Computed values

Compound	Space group	System	Method	Remark	Result
the reaction Al(N(CH3)2)2(Me-amd)* → Al(N(CH3)2)2* + Me-amd* on Al/Cu-terminated θ-CuAl2(101)	-	Me-amd: N,N'-dimethylacetamidinate	RPBE//rev-vdW-DF2	this method puts whole depositions too far uphill	reaction energy with each species adsorbed separately -0.02 eV
baddeleyite-type HfO2	-	F_{O}-Sn_{Hf} pair, S = 1/2 center of charge 0 and roughly C1 symmetry, on the O site coordinated by 3 Hf at 2.08 Å on average	DD-PBE0 on HSE06 geometries	this charge is never the stable one	integrated spin density summed over all F sites 0.06 electrons; integrated spin density summed over all Hf sites 0.06 electrons; integrated spin density summed over all O sites 0.47 electrons; integrated spin density summed over all Sn sites 0.41 electrons
amorphous Ga-Zn oxide (Ga:Zn = 5:1)	-	Ga atom (neighbours O at 1.91, 1.95, 1.97, 1.97, 1.99 and 2.32 Å; nearest metal Ga at 2.80 Å; 2.36 Å from the defect) at interstitial H (charge +1; as a hydroxyl; nearest metals Ga at 2.3 Å, Ga at 2.4 Å, Ga at 2.7 Å, Ga at 2.9 Å and Ga at 3.1 Å)	LAK ΔSCF on r2SCAN geometries	not checked against measurements; a learned potential made the glass; without the cell's charged background, about 0.2 eV higher per unit of positive charge	ΔBE(Ga 2p) relative to the Ga mean in the defect-free film 0.12 eV
zinc-blende GaP	F-43m	Si on Ga's site next to interstitial H, charge +1, spin 1/2, about C3v symmetry, nucleus: P with 1 H at 1.62 Å and 3 Ga at 2.34 Å, with the most spin	PBEsol on HSE06 geometries	this charge is never the stable one	spin-up minus spin-down electron count in the atom's Voronoi cell 0.314 electrons
CH3 adsorbed on Al/Rh-terminated RhAl(110) precovered with 3.0 CH2CHCH2 per nm²	-	1.01 nm² cell	rev-vdW-DF2	-	smallest bond length between C of the adsorbate and Rh of the surface 2.18 Å; C–H bond distance in the adsorbate 1.10 Å
amorphous In-Ga-Zn oxide (In:Ga:Zn = 1:4:1)	-	In atom (bonded to 5 O; 3.57 Å from the defect) at interstitial H (charge -1; as H on metal; nearest metals In at 1.8 Å, In at 3.0 Å, Ga at 3.1 Å, Ga at 3.2 Å and Ga at 3.2 Å)	LAK on r2SCAN geometries	such values missed their lab check, which had only other elements; a learned potential made the glass; usually not the lowest form at this charge; includes a lasting rearrangement of the glass	indium-115 quadrupolar coupling C_Q 230 MHz
amorphous In-Ga-O with In:Ga = 2:1	-	O atom (bonded to 3 In; 3.07 Å from the defect) at an O vacancy (charge 0; the missing O was bonded to 1 In and 2 Ga; nearest metals In at 1.5 Å, Ga at 1.9 Å, In at 3.2 Å, Ga at 3.2 Å and Ga at 3.4 Å)	LAK on r2SCAN geometries	such values missed their lab check; a learned potential made the glass; includes a lasting rearrangement of the glass	¹⁷O quadrupolar coupling constant C_Q 4.00 MHz
zircon-type O4SiZr	-	Al_{Si}-Al_{Si} pair, charge -1, spin 1/2, about Cs symmetry, nucleus: Zr with 8 O at 2.11 to 2.34 Å, 2.34 Å from the atom with the most spin	HSE06 hybrid DFT	this charge is never the stable one; the isotropic part lacks core polarization	Zr-91 spin-dipolar hyperfine constant A_dip (A∥ = A_iso + 2A_dip) 0.35 MHz
amorphous 3:2:1 indium-gallium-zinc oxide	-	In atom (bonded to 6 O; 3.86 Å from the defect) at an O vacancy holding two H (charge +2; as one H on metal and a hydroxyl; the missing O was bonded to 1 In, 1 Ga and 1 Zn; nearest metals Zn at 1.9 Å, Ga at 1.9 Å, In at 2.3 Å, Ga at 3.3 Å and In at 3.7 Å)	LAK on r2SCAN geometries	such values missed their lab check, which had only other elements; a learned potential made the glass	indium-115 quadrupolar coupling C_Q 155 MHz
amorphous In-Ga-O with In:Ga = 1:5	-	O atom (bonded to 4 Ga; 3.61 Å from the defect) at an O vacancy holding two H (charge 0; as two H on metals; the missing O was bonded to 3 Ga; nearest metals Ga at 1.9 Å, Ga at 1.9 Å, Ga at 2.1 Å, Ga at 3.1 Å and Ga at 3.6 Å)	r2SCAN meta-GGA	such values missed their lab check; a learned potential made the glass	¹⁷O quadrupolar coupling constant C_Q -3.14 MHz; quadrupole asymmetry parameter η 0.49
N adatom on a freestanding MoSi2N4 monolayer	-	-	rev-vdW-DF2	such values missed their lab check	E(+/0) - E_VBM -0.32 eV; E_CBM - E(+/0) 2.09 eV; Fermi-level position of the +1/0 charge-state transition, with the vacuum level as zero -5.90 eV; E(0/−) - E_VBM 0.92 eV; E_CBM - E(0/−) 0.84 eV; Fermi-level position of the 0/-1 charge-state transition, with the vacuum level as zero -4.66 eV
monoclinic O2Zr	-	Se_{O}, O site in a shell of 3 Zr, mean radius 2.09 Å, charge states +1 and 0 with net moments of 1 μB and 0 μB respectively	DD-r2SCAN	it has rearranged away from the named sites; one charge is never the lowest (negative U); such values missed their lab check	full width at half maximum of the emission band at 0 K for electron capture at charge +1 0.56 eV
theta-Al2O3	C2/m	Si on Al's site next to a vacancy of Al, charge -2, C2h symmetry, atom: the defect's Si, with 6 O as neighbours	HSE06 at r2SCAN's lattice	-	highest local vibrational mode (LVM) frequency with only this atom allowed to move 654 1/cm
Pt at the (10-11)[1-210] symmetric tilt grain boundary in hcp Ru	-	substituting on the most compressed Ru site, one solute atom per 0.66 nm²	r2SCAN meta-GGA	this method missed its lab check	solute segregation energy, referenced to a substitutional site in bulk Ru (negative values favour segregation) -0.02 eV
the gas-phase ligand exchange Cu(acac)2 + Al(C2H5)3 → Cu(C2H5)(acac) + Al(C2H5)2(acac)	-	acac: acetylacetonate	transition-state theory with Eckart tunneling on ωB97M-V//ωB97X-D3(BJ)	not checked against measurements; a far lower saddle may exist; overstated, as the saddle lies below the reactants	log10 of the high-pressure-limit rate constant (cm³ molecule⁻¹ s⁻¹) at 100 °C -14.6; log10 of the high-pressure-limit rate constant (cm³ molecule⁻¹ s⁻¹) at 200 °C -15.0; log10 of the high-pressure-limit rate constant (cm³ molecule⁻¹ s⁻¹) at 300 °C -15.3; log10 of the high-pressure-limit rate constant (cm³ molecule⁻¹ s⁻¹) at 400 °C -15.4
ferroelectric o-phase (Pca21) ZrO2 (001) layer between two grounded W (110) contacts	-	8 cation planes thick, bcc W strained to fit the film, abrupt single-domain model, polarization counted from cubic fluorite, with 1/2 O removed for each outermost cation at its top interface, polarized away from the top interface	LDA on r2SCAN+rVV10 geometries	not checked against measurements	E_⊥ in the film (normal to the film plane, negative if opposing P) 2.6 MV/cm
hexagonal vanadium nitride VN	P-6m2	vacancy-assisted Cr migration, substituting for V, as a complex with a vacant V site	PBEsol on r2SCAN geometries	not checked against measurements; activation energies built on it missed their lab check	barrier to migration parallel to the (001) plane 2.90 eV; upper bound on the 3D migration barrier 3.13 eV; peak energy of the highest impurity–vacancy exchange step, measured from the most strongly bound impurity–vacancy pair 3.13 eV
near-interface O vacancy complexed with 2 H atoms at a-Al2O3/β-Ga2O3(-201)	-	in the amorphous Al2O3, 3.1 Å away from interface 1	HSE06 hybrid DFT	one site in one model; a lower structure may be missing; the passivant doesn't stay bonded at the defect; its depth differs with its charge; not checked against measurements	binding energy (positive if bound) relative to 2 separate atoms of interstitial H 5.3 Å into the amorphous Al2O3 (Fermi level at the VBM of β-Ga2O3) -1.83 eV; binding energy (positive if bound) relative to 2 separate atoms of interstitial H 5.3 Å into the amorphous Al2O3 (Fermi level at mid-gap of β-Ga2O3) -1.83 eV
surface step Rh(CH2CHCH2)(CO)2* + H* → Rh(CO)2* + CH3CHCH2* on an Rh(211) slab carrying 11.2 preadsorbed H atoms per nm²	-	supercell area of 1.07 nm²	optB88-vdW//rev-vdW-DF2	the same calculation in rev-vdW-DF2 missed its lab check on clean surfaces' barriers; the layer rearranges into a higher form than its reference, and a lower one may exist; the barrier may be too low, as DFT didn't follow the whole path; DFT didn't follow the whole path	E_act vs. separately adsorbed reactants 0.84 eV
a bilayer of GaSe-type In2SSe (S-In-In-Se from the bottom) on InSe sliding from AbbA BaaB to AbbA CbbC stacking	-	sites lettered from the bottom, anions in capitals, strained to a common lattice	rev-vdW-DF2	not checked against measurements	unit cell length a 3.995 Å; Δ(V_vac,top − V_vac,bottom) 18.2 mV; reversible 2D polarisation P_⊥ (half the absolute change in perpendicular dipole moment per unit area) 0.080 pC/m
gas-phase bond fission of TaCl2Br3 yielding TaCl2Br2 + Br	-	-	CCSD(T)//ωB97X-D3(BJ)	not checked against measurements	bond dissociation energy at 0 K 2.85 eV
threefold-coordinated Ge with two Si and one Ge neighbours and an unpaired dangling bond, near SiO2 on relaxed Si0.25Ge0.75(001)	-	1.4 Å into the Si0.25Ge0.75 from interface 1, total charge 0, reaction: Ge• + HCl → Ge-Cl + H	RPBE	one path at one site in one model; the released atom ends up bonded, not free; not checked against measurements	initial-state energy relative to the isolated neutral dangling bond and gas-phase HCl 1.55 eV; transition-state energy relative to the isolated neutral dangling bond and gas-phase HCl 2.22 eV; final-state energy relative to the isolated neutral dangling bond and gas-phase HCl 1.27 eV
bare (0001)-oriented Co	-	band of the Co-S stretch of S bonded to C and three Co (mixed with the skeletal bend at S bonded to C and three Co; skeletal bend at Co bonded to 9 Co and S; the higher in wavenumber of 2 such; one mode per cell) at the reacting site after the step EtSH → SEt* + H* (EtSH dissociates at a bond to H), 0.8 nm² surface cell	rev-vdW-DF2	not checked against measurements; the product may have lower forms	infrared intensity per cell for polarization perpendicular to the surface 0.0 km/mol
GaN(0001) with every outermost Ga singly capped (NH2:NH3 = 3:1)	-	etch step *Ga + *NH2 + HF(g) + H2O(g) → *Ga-F + H2O(g) + NH3(g) (HF turning NH2 into NH3, with H2O as the proton's relay), 1.05 nm² supercell	RPBE//r2SCAN+rVV10	not checked against measurements; the polar slab has an unscreened field	E_a (relative to an intermediate) 1.77 eV; TS energy relative to separated reactants 1.15 eV; energy barrier of the back reaction from an intermediate 0.73 eV
protonolysis reaction Ga(C2H5)(CH3O)2(g) + CH3OH(g) → Ga(CH3O)3(g) + C2H6(g)	-	-	ωB97X-D3(BJ)	-	entropy of activation at 298 K with respect to the free reactants (singlet channel, 1 bar standard state) -165.9 J/(mol K); ZPE contribution to ΔH‡ relative to the separated reactants on the singlet surface -7.1 kJ mol⁻¹
initially bare Si(111), with adatoms and rest atoms (2×2), after adsorbing 10.4 Br per nm²	-	reaction HBr(g) → Br(surface) + 1/2 H2(g), 1.53 nm² cell	HSE06//r2SCAN+rVV10	r2SCAN+rVV10 missed its lab check on metals; a rebuilt layer, which a real surface needn't reach	cumulative average reaction energy up to this coverage, starting from zero -1.28 eV
hydrogen interstitial in low-density a-InGaZnO4 with a density of 5.24 g cm⁻³	-	Δμ = 0 relative to ½H2, E_F = CBM, sample 2 with 168 atoms	HISS	a learned potential made the glass; not checked against measurements; includes a lasting rearrangement of the glass	minimum E_form over sites (q = -1, hydroxyl next to 2 trapped electrons) -0.37 eV
reaction MoCp(CO)2(NO)* → MoCp(CO)(NO)* + CO* on Mo(110) precovered with 9.1 NH per nm²	-	supercell area of 1.75 nm²	rev-vdW-DF2	the layer has a lower arrangement that the search missed; the barrier may be too high, as the path starts above the reactants' lowest state	Mo-C bond length in the transition state (breaking bond) 2.95 Å; magnitude of the TS imaginary frequency with the slab atoms held fixed 149 1/cm; Bader charge on the adsorbate in the transition state (net) -2.60 e; zero-point energy correction to the forward activation energy -0.04 eV
gaseous Mg(SiMe3)Cl⁻	-	doublet, anion of: chloro(trimethylsilyl)magnesium	ωB97X-D3(BJ)	-	zero-point vibrational energy (ZPVE) 3.043 eV
the reaction Ti(N(CH3)2)2Cl2* → Ti(N(CH3)2)2Cl* + Cl* on Al-terminated γ-TiAl(110) precovered with 3.7 N(CH3)2 per nm²	-	1.37 nm² cell	harmonic transition-state theory on RPBE//rev-vdW-DF2	may include the slab's own magnetism; the program warned about an electronic state; the layer rearranges into a higher form than its reference, and a lower one may exist; may be too fast, as any rise to the separated fragments isn't counted; the reactant is unbound in this method, so this means little	decadic logarithm of the forward rate coefficient in s⁻¹ at 200 °C -26.0; decadic logarithm of the forward rate coefficient in s⁻¹ at 300 °C -20.0; decadic logarithm of the forward rate coefficient in s⁻¹ at 400 °C -15.8
elementary step SiH3Cl* → SiH2Cl* + H* on the Si-terminated (10-12) surface of NbSi2 at a preadsorbed Si coverage of 13.7 nm⁻²	-	supercell area of 1.53 nm²	optB88-vdW//rev-vdW-DF2	the same calculation in rev-vdW-DF2 missed its lab check on clean surfaces' barriers; the layer has a lower arrangement that the search missed; it binds differently on the clean surface	transition-state destabilisation relative to the clean surface, both energies referenced to the gas (positive = less stable) 1.00 eV
amorphous In-Zn-O with In:Zn = 2:1	-	In atom (bonded to 5 O; 3.55 Å from the defect) at interstitial H (charge -1; as H on metal; nearest metals In at 1.8 Å, In at 1.8 Å, In at 3.2 Å, In at 3.5 Å and In at 3.6 Å)	r2SCAN meta-GGA	such values missed their lab check, which had only other elements; a learned potential made the glass; usually not the lowest form at this charge; includes a lasting rearrangement of the glass	indium-115 quadrupolar coupling C_Q 106 MHz; quadrupole asymmetry parameter η 0.60